First-principles data

| formula | case | method | remark | initial-state O 1s binding energy relative to the average for oxygen in the defect-free film [eV] | change in the atom's initial-state O 1s binding energy on introducing the defect [eV] |
|---|---|---|---|---|---|
| a-InGaZnO₄ | O atom (bonded to 1 In, 1 Ga and 1 Zn; 3.40 Å from the defect) at an O vacancy holding one H (charge -1; as H on metal; the missing O was bonded to 3 In and 1 Zn; nearest metals Zn at 1.5 Å, Zn at 1.7 Å, Zn at 1.8 Å, Zn at 2.4 Å and Zn at 3.2 Å) | r2SCAN meta-GGA | not checked against measurements; a learned potential made the glass; metals trap two of the electrons, and in HSE06 such forms are almost never as stable as charge +1; includes a lasting rearrangement of the glass; without the cell's charged background, about 0.2 eV higher per unit of positive charge; with the core hole its sign may differ | -0.28 | -0.06 |